Calculated properties

Crystal & Symmetry & Theory & Result \\
\hline
Al$_5$Ni$_2$Y & Immm, No. 71 & r2SCAN & stiffness matrix element C$_{11}$ 197 GPa; stiffness matrix element C$_{12}$ 74.9 GPa; stiffness matrix element C$_{13}$ 49.8 GPa; stiffness matrix element C$_{22}$ 197 GPa; stiffness matrix element C$_{23}$ 80.5 GPa; stiffness matrix element C$_{33}$ 187 GPa \\
SrAgBiS3 & P21/m & r²SCAN+rVV10 & stiffness matrix element C$_{46}$ -0.8 GPa \\
Sc$_6$O$_5$ & C2/m, No. 12 & r2SCAN & stiffness matrix element C$_{11}$ 282 GPa; stiffness matrix element C$_{12}$ 108 GPa; stiffness matrix element C$_{13}$ 107 GPa; stiffness matrix element C$_{22}$ 287 GPa; stiffness matrix element C$_{23}$ 103 GPa; stiffness matrix element C$_{33}$ 287 GPa \\
VMn$_2$Sr$_3$O$_9$ & P2/c, No. 13 & r²SCAN+U & stiffness matrix element C$_{11}$ 319 GPa; stiffness matrix element C$_{12}$ 71.7 GPa; stiffness matrix element C$_{13}$ 88.4 GPa; stiffness matrix element C$_{22}$ 263 GPa; stiffness matrix element C$_{23}$ 91.2 GPa; stiffness matrix element C$_{33}$ 324 GPa \\
Cs$_2$H$_3$PO$_8$Se & P2$_1$/c, No. 14 & r2SCAN & stiffness matrix element C$_{11}$ 27.0 GPa; stiffness matrix element C$_{12}$ 8.5 GPa; stiffness matrix element C$_{13}$ 20.2 GPa; stiffness matrix element C$_{22}$ 45.3 GPa; stiffness matrix element C$_{23}$ 13.7 GPa; stiffness matrix element C$_{33}$ 29.0 GPa \\
Ti2PdAl3 & P63/mmc & r2SCAN & stiffness matrix element C$_{11}$ 243 GPa; stiffness matrix element C$_{12}$ 65.9 GPa; stiffness matrix element C$_{13}$ 77.6 GPa; stiffness matrix element C$_{33}$ 265 GPa; stiffness matrix element C$_{44}$ 88.7 GPa \\
Sn$_2$BaS$_3$ & P2$_1$/m, No. 11 & r²SCAN+rVV10 & stiffness matrix element C$_{44}$ 30.2 GPa; stiffness matrix element C$_{55}$ 20.7 GPa; stiffness matrix element C$_{66}$ 24.8 GPa; stiffness matrix element C$_{15}$ -3.2 GPa; stiffness matrix element C$_{25}$ 0.5 GPa; stiffness matrix element C$_{35}$ 0.4 GPa \\
Ag$_2$PO$_4$ & P$\bar{1}$, No. 2 & r2SCAN & stiffness matrix element C$_{45}$ -4.5 GPa; stiffness matrix element C$_{46}$ 1.8 GPa; stiffness matrix element C$_{56}$ -0.1 GPa \\
AgPtSc$_4$ & F$\bar{4}$3m, No. 216 & r2SCAN & stiffness matrix element C$_{11}$ 133 GPa; stiffness matrix element C$_{12}$ 61.4 GPa; stiffness matrix element C$_{44}$ 24.3 GPa \\
Al$_6$IrLa & P4/mmm, No. 123 & r2SCAN & stiffness matrix element C$_{11}$ 178 GPa; stiffness matrix element C$_{12}$ 52.3 GPa; stiffness matrix element C$_{13}$ 62.3 GPa; stiffness matrix element C$_{33}$ 162 GPa; stiffness matrix element C$_{44}$ 59.3 GPa; stiffness matrix element C$_{66}$ 52.0 GPa \\
AlNi$_2$Gd$_2$ & Immm, No. 71 & r2SCAN & stiffness matrix element C$_{44}$ 23.4 GPa; stiffness matrix element C$_{55}$ 32.2 GPa; stiffness matrix element C$_{66}$ 50.3 GPa \\
MnOSe & Pnma, No. 62 & r²SCAN+rVV10 & stiffness matrix element C$_{11}$ 168 GPa; stiffness matrix element C$_{12}$ 36.1 GPa; stiffness matrix element C$_{13}$ 17.4 GPa; stiffness matrix element C$_{22}$ 180 GPa; stiffness matrix element C$_{23}$ 16.9 GPa; stiffness matrix element C$_{33}$ 40.4 GPa \\
Ag$_3$Cu$_2$Y$_3$ & P$\bar{6}$2m, No. 189 & r2SCAN & stiffness matrix element C$_{11}$ 113 GPa; stiffness matrix element C$_{12}$ 62.2 GPa; stiffness matrix element C$_{13}$ 59.4 GPa; stiffness matrix element C$_{33}$ 94.2 GPa; stiffness matrix element C$_{44}$ 29.1 GPa \\
TlFeC3O4N & P213 & r2SCAN & stiffness matrix element C$_{11}$ 19.9 GPa; stiffness matrix element C$_{12}$ 7.9 GPa; stiffness matrix element C$_{44}$ 3.6 GPa \\
MnScInS3 & Cmcm & r2SCAN & stiffness matrix element C$_{11}$ 74.9 GPa; stiffness matrix element C$_{12}$ 7.6 GPa; stiffness matrix element C$_{13}$ 18.4 GPa; stiffness matrix element C$_{22}$ 26.0 GPa; stiffness matrix element C$_{23}$ 13.4 GPa; stiffness matrix element C$_{33}$ 113 GPa \\
Ba$_6$Ge$_2$ON & Fm$\bar{3}$m, No. 225 & r²SCAN+rVV10 & stiffness matrix element C$_{11}$ 81.7 GPa; stiffness matrix element C$_{12}$ 22.3 GPa; stiffness matrix element C$_{44}$ 21.3 GPa \\
Ba2Cu2AlF12 & P-1 & r2SCAN & stiffness matrix element C$_{44}$ 40.0 GPa; stiffness matrix element C$_{55}$ 39.1 GPa; stiffness matrix element C$_{66}$ 30.7 GPa; stiffness matrix element C$_{14}$ -7.3 GPa; stiffness matrix element C$_{15}$ 2.2 GPa; stiffness matrix element C$_{16}$ 10.7 GPa \\
BaYAgS3 & Cmcm & r2SCAN & stiffness matrix element C$_{11}$ 114 GPa; stiffness matrix element C$_{12}$ 36.6 GPa; stiffness matrix element C$_{13}$ 28.2 GPa; stiffness matrix element C$_{22}$ 84.1 GPa; stiffness matrix element C$_{23}$ 30.1 GPa; stiffness matrix element C$_{33}$ 108 GPa \\
AgIr$_4$La$_8$ & C2/m, No. 12 & r2SCAN & stiffness matrix element C$_{44}$ 6.2 GPa; stiffness matrix element C$_{55}$ 9.2 GPa; stiffness matrix element C$_{66}$ 19.0 GPa; stiffness matrix element C$_{15}$ 2.1 GPa; stiffness matrix element C$_{25}$ 1.1 GPa; stiffness matrix element C$_{35}$ 7.9 GPa \\
C$_4$H$_8$CdCl$_2$N$_8$ & P2$_1$/c, No. 14 & r²SCAN+rVV10 & stiffness matrix element C$_{46}$ -4.9 GPa \\
TaBr2F2 & Immm & r²SCAN+rVV10 & stiffness matrix element C$_{11}$ 110 GPa; stiffness matrix element C$_{12}$ 7.7 GPa; stiffness matrix element C$_{13}$ 11.4 GPa; stiffness matrix element C$_{22}$ 21.5 GPa; stiffness matrix element C$_{23}$ 12.0 GPa; stiffness matrix element C$_{33}$ 27.0 GPa \\
Ba2YCoO5 & P21/c & r²SCAN+U & stiffness matrix element C$_{44}$ 50.6 GPa; stiffness matrix element C$_{55}$ 29.7 GPa; stiffness matrix element C$_{66}$ 40.7 GPa; stiffness matrix element C$_{15}$ 27.9 GPa; stiffness matrix element C$_{25}$ 7.1 GPa; stiffness matrix element C$_{35}$ 10.2 GPa \\
AlRh$_2$Y$_2$ & C2/c, No. 15 & r2SCAN & stiffness matrix element C$_{11}$ 150 GPa; stiffness matrix element C$_{12}$ 86.0 GPa; stiffness matrix element C$_{13}$ 84.5 GPa; stiffness matrix element C$_{22}$ 148 GPa; stiffness matrix element C$_{23}$ 89.4 GPa; stiffness matrix element C$_{33}$ 153 GPa \\
CuBaP$_2$O$_7$ & P$\bar{1}$, No. 2 & r2SCAN & stiffness matrix element C$_{11}$ 224 GPa; stiffness matrix element C$_{12}$ 34.5 GPa; stiffness matrix element C$_{13}$ 51.2 GPa; stiffness matrix element C$_{22}$ 70.9 GPa; stiffness matrix element C$_{23}$ 27.7 GPa; stiffness matrix element C$_{33}$ 144 GPa \\